When alpha-MnSO4 (-2.4% biaxial strain in the (001) plane) is calculated with DFT (PBEsol) (remark: without LO-TO splitting), the maximum zone-center phonon frequency (no LO-TO splitting) is 1210 1/cm. When LaCoSn (P4/nmm, No. 129) is calculated with DFT-LDA (remark: without LO-TO splitting), the maximum zone-center phonon frequency (no LO-TO splitting) is 202 1/cm. We ran SOGGA on RbBrF2 (R-3m, No. 166) (remark: without LO-TO splitting) and found that its maximum zone-center phonon frequency (no LO-TO splitting) is 460 1/cm. When LiNbIrAl (F-43m) is calculated with WC (remark: without LO-TO splitting), the maximum zone-center phonon frequency (no LO-TO splitting) is 449 1/cm. We ran Stillinger-Weber (force field) on Cd2Zn2SeTe3 (P-4m2, No. 115) (remark: without LO-TO splitting) and found that its maximum zone-center phonon frequency (no LO-TO splitting) is 297 1/cm. When Bi2RuTiO6 (R-3m, No. 166) is calculated with MACE-MPA-0 (machine-learned potential) (remark: without LO-TO splitting), the maximum zone-center phonon frequency (no LO-TO splitting) is 623 1/cm. When VMnCoNi (Pmmm) is calculated with DFT (PBEsol) (remark: doubtful; without LO-TO splitting), the maximum zone-center phonon frequency (no LO-TO splitting) is 300 1/cm. We ran PET-OMat-S+D3(BJ) (machine-learned potential) on C6H14O5 (C2) (at 3 GPa) (remark: without LO-TO splitting) and found that its maximum zone-center phonon frequency (no LO-TO splitting) is 3112 1/cm. We ran DFT (PBEsol) on CsTaI6 (C2/m, No. 12) (remark: without LO-TO splitting) and found that its maximum zone-center phonon frequency (no LO-TO splitting) is 163 1/cm. When Zn2Co2CuO5 (Amm2, No. 38) is calculated with PET-OMat-S (machine-learned potential) (remark: without LO-TO splitting), the maximum zone-center phonon frequency (no LO-TO splitting) is 726 1/cm. When Sc3Ga2N5 (I-4m2, No. 119) is calculated with SevenNet-l3i5 (machine-learned potential) (remark: without LO-TO splitting), the maximum zone-center phonon frequency (no LO-TO splitting) is 638 1/cm. When Na3Mg4Y (P4/mmm, No. 123) is calculated with SevenNet-l3i5 (machine-learned potential) (remark: without LO-TO splitting), the maximum zone-center phonon frequency (no LO-TO splitting) is 170 1/cm.